DFT results

DFT-PBEsol predicts that a neutral Si vacancy in CoPdSi (P4/nmm) (24-atom cell, from the pure elements) has a formation energy of 3.5 eV.
SevenNet-l3i5 (machine-learned potential) predicts that the (11-20) surface of Mg4Ag3Ge (R-3m) (4.7 Å film) has a surface energy of 0.6 J/m².
r²SCAN+SOC predicts that TiPtPdAu (I-4m2) has a density of states within about 0.2 eV of the Fermi level of 0.380 states/eV per atom and a mean Fermi velocity of 4.864 10⁵ m/s.
DFT-PBEsol predicts that a (110) slab of PtAl (ca. 9 Å thick, outermost aluminum exchanged for gallium) has a work function of 4.8 eV.
DFT-PBEsol predicts that the (001) surface of orthorhombic perovskite BaHfS3 (slab thickness = 3.5 Å) has a surface energy of 0.9 J/m².
DFT-r2SCAN gives a neutral Ta antisite on the Ti site (TaTi) in TiTaMoRu (F-43m, cubic) (32-atom supercell) a mean outward shift of the defect site's first shell of neighbours of 0.006 Å and a largest shift of a host atom of 0.015 Å.
DFT-r2SCAN gives the (10-10) surface of La3Pd2NiSn3 (P-62m, hexagonal) (slab thickness = 6.6 Å) a mean distance to the nearest neighbour of 2.828 Å, a distance between the film's outermost nuclei of 5.162 Å and a shortest distance between two atoms of 2.662 Å.
r²SCAN+D3(BJ) predicts that HfZrTiTe3Se3 (Cm, monoclinic) has a mean distance from Te to its 3 nearest neighbours of 2.845 Å and a mean distance from Se to its 3 nearest neighbours of 2.643 Å.
DFT-HSE06 predicts that the (100) surface of Cd3Hg2S3Se2 (C2, monoclinic) (slab thickness = 9.4 Å) has an ionization potential of 6.5 eV.
rev-vdW-DF2 predicts that the (11-20) surface of Pt2Ga2Al (P-3m1, trigonal) (slab thickness = 12.7 Å) has a density of states within about 0.2 eV of the Fermi level of 0.308 states/eV per atom.
MGGAC predicts that Cs2UBr6 (Fm-3m, cubic) (remark: doubtful) has a density of states within about 0.2 eV of the Fermi level of 0.809 states/eV per atom and a spin polarisation near the Fermi level of 100 %.
DFT-PBEsol gives the (001) surface of AgAsS (Pnma, orthorhombic) (slab thickness = 5.9 Å) a surface energy of 0.7 J/m².
DFT-PBEsol predicts that Cr2Rh3Zn (P4/mmm) has a volume of 13 Å³ per atom.
DFT-r2SCAN gives a substitutional Co impurity at the Ni site (CoNi) (site 2 of 3) in Ba6Ni5O15 (R32, rhombohedral) (1 out of 5) a net spin moment of the cell of 3.001 μB and a largest spin moment on one atom of 1.723 μB.
DFT-PBEsol gives a neutral vacant Ge site (VGe) in Zr3Nb2Ge3 (P63/mcm, hexagonal) (vs. pure elements, 32 atoms/cell) a formation energy of 4.0 eV.
rev-vdW-DF2 predicts that MnPtSeS3 (Pm, monoclinic) (remark: not the ground state; doubtful: it relaxed to a cell whose proportions differ from the given one's by over 8%) has a formation energy of -0.5 eV per atom.